Calculations on CrB-type NbB in Cmcm, orthorhombic with r2SCAN + Boltzmann transport (remark: this method missed its lab check) yield a ρph along the a axis at 673 K of 33.9 μΩ·cm, an electrical resistivity due to phonon scattering at 673 K, current along b of 23.9 μΩ·cm, a ρph along the c axis at 673 K of 22.3 μΩ·cm and a directionally averaged electron-phonon resistivity at 673 K of 25.8 μΩ·cm. With RPBE + Boltzmann transport, we obtain for HfNi2Si2 in I4/mmm, tetragonal (remark: the same calculation in r2SCAN missed its lab check) a ρph along the a axis at 673 K of 40.6 μΩ·cm, a ρph along the c axis at 673 K of 21.9 μΩ·cm and a directionally averaged electron-phonon resistivity at 673 K of 31.6 μΩ·cm. With RPBE + Boltzmann transport, we obtain for NbS in P-6m2, hexagonal (remark: the same calculation in r2SCAN missed its lab check) a ρph along the a axis at 673 K of 60.5 μΩ·cm, a ρph along the c axis at 673 K of 34.2 μΩ·cm and a directionally averaged electron-phonon resistivity at 673 K of 48.1 μΩ·cm. With RPBE + Boltzmann transport, we obtain for Pd2Be in I4/mmm, tetragonal (remark: the same calculation in r2SCAN missed its lab check) a ρph along the a axis at 673 K of 8.02 μΩ·cm, a ρph along the c axis at 673 K of 13.1 μΩ·cm and a directionally averaged electron-phonon resistivity at 673 K of 9.22 μΩ·cm. With r2SCAN + Boltzmann transport, we obtain for gamma-MoNi3 (in the setting with a < b) (remark: this method missed its lab check) a ρph along the a axis at 673 K of 108 μΩ·cm, an electrical resistivity due to phonon scattering at 673 K, current along b of 23.7 μΩ·cm, a ρph along the c axis at 673 K of 146 μΩ·cm and a directionally averaged electron-phonon resistivity at 673 K of 51.5 μΩ·cm. Calculations on ZrGa2-type Al2Ti (in the setting with a < b) with RPBE + Boltzmann transport (remark: the same calculation in r2SCAN missed its lab check) yield a ρph along the a axis at 673 K of 36.9 μΩ·cm, an electrical resistivity due to phonon scattering at 673 K, current along b of 52.4 μΩ·cm, a ρph along the c axis at 673 K of 62.1 μΩ·cm and a directionally averaged electron-phonon resistivity at 673 K of 48.1 μΩ·cm. With RPBE + Boltzmann transport, we obtain for CaCu5-type SrCu5 (remark: the same calculation in r2SCAN missed its lab check) a ρph along the a axis at 673 K of 30.5 μΩ·cm, a ρph along the c axis at 673 K of 13.8 μΩ·cm and a directionally averaged electron-phonon resistivity at 673 K of 21.7 μΩ·cm. With r2SCAN + Boltzmann transport, we obtain for Au2InGa2 in P63/mmc, hexagonal (remark: this method missed its lab check) a ρph along the a axis at 673 K of 21.9 μΩ·cm, a ρph along the c axis at 673 K of 49.1 μΩ·cm and a directionally averaged electron-phonon resistivity at 673 K of 26.9 μΩ·cm. Calculations on Au2Be in I4/mmm, tetragonal with RPBE + Boltzmann transport (remark: the same calculation in r2SCAN missed its lab check) yield a ρph along the a axis at 673 K of 21.6 μΩ·cm, a ρph along the c axis at 673 K of 21.2 μΩ·cm and a directionally averaged electron-phonon resistivity at 673 K of 21.4 μΩ·cm. With r2SCAN + Boltzmann transport, we obtain for Ta2Be in I4/mcm, tetragonal (remark: this method missed its lab check; the mean free path is too short for Boltzmann transport to be reliable) a ρph along the a axis at 673 K of 89.5 μΩ·cm, a ρph along the c axis at 673 K of 55.5 μΩ·cm and a directionally averaged electron-phonon resistivity at 673 K of 74.3 μΩ·cm. With RPBE + Boltzmann transport, we obtain for C49 HfSi2 in Cmcm (remark: the same calculation in r2SCAN missed its lab check) a ρph along the a axis at 673 K of 38.5 μΩ·cm, an electrical resistivity due to phonon scattering at 673 K, current along b of 103 μΩ·cm, a ρph along the c axis at 673 K of 32.5 μΩ·cm and a directionally averaged electron-phonon resistivity at 673 K of 45.2 μΩ·cm.